We ran r2SCAN meta-GGA on ZrIn2Al (I4/mmm) and found that its density of states within about 0.2 eV of the Fermi level is 0.319 states/eV per atom, its mean Fermi velocity is 6.846 10⁵ m/s, its Drude plasma energy (mean over directions) is 4.698 eV, its Drude plasma energy (in the basal plane) is 4.816 eV, its Drude plasma energy (along c) is 4.452 eV and its resistivity times mean free path, ρλ (mean over directions) is 17.71 10⁻¹⁶ Ω m².
We ran DFT (PBEsol) on BaIr (R-3m) (at a pressure of 6 GPa) and found that its density of states within about 0.2 eV of the Fermi level is 0.830 states/eV per atom, its mean Fermi velocity is 2.855 10⁵ m/s and its largest spin moment on one atom is 0.000 μB.
When As4Se3 (R-3m) (+1.5% uniaxial deformation along [1-100]) is calculated with rev-vdW-DF2, the energy relative to the unstrained cell is 1.113 meV/atom and the uniaxial stress, positive in tension is 1.107 GPa.
We ran HSE06+BSE on Sr2SCl2 (R-3m) (in the Sr2SBr2 lattice) and found that its binding energy of the lowest direct exciton is 1.059 eV, its energy of the lowest bright exciton is 4.178 eV and its refractive index at 589 nm with excitons is 1.938.
When Tl2AgIrCl6 (P-3m1) is calculated with PET-OMat-S (machine-learned potential), the shear modulus (Hill average) is 3.41 GPa, the Young's modulus (Hill average) is 9.18 GPa, the elastic constant C11 is 17.78 GPa, the elastic constant C12 is 8.08 GPa, the elastic constant C13 is 3.28 GPa and the elastic constant C33 is 24.44 GPa.
We ran DFT (PBEsol) on Na2LiRhH6 (Fm-3m) and found that its volume is 9.3 Å³ per atom.
When Sn2TiS3Se3 (P3m1) is calculated with DFT-LDA (remark: doubtful: it includes the strain energy of another functional's geometry), the formation energy is -0.67 eV per atom.
When TiNiPd2 (P4/mmm) (at a pressure of 3 GPa) is calculated with r2SCAN meta-GGA (remark: without LO-TO splitting), the highest zone-center phonon is 238 cm⁻¹.
We ran DFT (PBEsol) on L12 Mn3Ge (+1.2% uniaxial deformation along [001]) and found that its magnetic moment is 1.25 μB per atom. Experiment gives unstrained Mn3Ge (D0_22, I4/mmm) a saturation moment per atom of 0.23 μB (298 K, composition Mn3.4Ge).
We ran DFT (PBEsol) on TaAuAg (P4/nmm) and found that its resistivity times mean free path, ρλ (along c) is 27.78 10⁻¹⁶ Ω m².
We ran DD-r²SCANH on In2BiSbS2 (Cm) (-1% uniaxial deformation along [010]) and found that its calculated smallest direct gap is 1.718 eV.
We ran rMGGAC on Na2AgCl3 (Immm) (+2% biaxial strain in the (001) plane, other dimensions held) and found that its calculated band gap is 3.42 eV.
We ran DFT (PBEsol) on T′-phase La2CuO4 (-2% (001) biaxial strain) (remark: doubtful) and found that its resistivity from phonons at 300 K (along c) is 20710 μΩ cm.
When In2GaN2As (P3m1) ([1-100]–[11-20] shear strain: +3%) is calculated with MACE-MPA-0 (machine-learned potential), the energy relative to the unstrained cell is 2.164 meV/atom and the shear stress is 1.263 GPa.
When In2GeS (R-3m) is calculated with HSE03, the density of states within about 0.2 eV of the Fermi level is 0.364 states/eV per atom and the mean Fermi velocity is 8.953 10⁵ m/s.
When NaCdP (F-43m) is calculated with r2SCAN meta-GGA, the mean lattice thermal conductivity at 300 K is 4.007 W/(m K) and the mean lattice thermal conductivity at 300 K with a single isotope of each element is 4.073 W/(m K).
When Al2Ga2N2AsSb (Pmm2) is calculated with DFT-LDA, the volume is 17.3 Å³ per atom.
When RbCsAg3AuAs2 (Cm) is calculated with DFT (PBEsol), the bulk modulus is 30 GPa.
We ran DFT (PBEsol) on MgGa2Se4 (Cmcm) and found that its volume is 20.4 Å³ per atom.
We ran HSE06 hybrid DFT on Tl2Se (P-3m1) and found that its volume is 34.9 Å³ per atom.
We ran r2SCAN meta-GGA on Be2SnZn2Te5 (Imm2) and found that its formation energy is -0.36 eV per atom.
When BiSbS2Br2 (P-1) is calculated with HSE06+D3(BJ), the bulk modulus is 26 GPa.
When Ta3Mn2Fe (P4/mmm) (in the V3Mn2Fe lattice) is calculated with r2SCAN meta-GGA, the lowest optical phonon at the zone centre (negative if imaginary) is 92.86 cm⁻¹.
We ran DFT (PBEsol) on ordered Mg0.25Hg0.75Se (I-42m) and found that its bulk modulus is 50 GPa.
We ran HISS on wurtzite CdSe (P6_3mc) and found that its calculated smallest direct gap is 1.967 eV. Measurements on it find a band gap of 1.7 eV (300 K).
When EuMn2Sb2 (P-3m1) is calculated with SOGGA (remark: not the ground state), the volume is 22.7 Å³ per atom.
We ran PET-OMAD-S (machine-learned potential) on SrMgZn2Ge2 (P-3m1) and found that its volume is 20.1 Å³ per atom.
We ran r²SCAN+SOC on VCu3 (P4/mmm) and found that its calculated band gap is 0.00 eV.
When MgRh5 (P-62m) is calculated with MACE-MPA-0 (machine-learned potential), the volume is 14.3 Å³ per atom.
We ran OFR2 on CoAu (P4/nmm) and found that its calculated band gap is 0.00 eV.
We ran AM05 on Zr2Ru3PtSi3 (Amm2) and found that its density of states within about 0.2 eV of the Fermi level is 0.609 states/eV per atom.
We ran DFT (PBEsol) on Sr2MnO3 (Immm) (+0.5% uniaxial deformation along [010]) and found that its lowest optical phonon at the zone centre (negative if imaginary) is 126.0 cm⁻¹.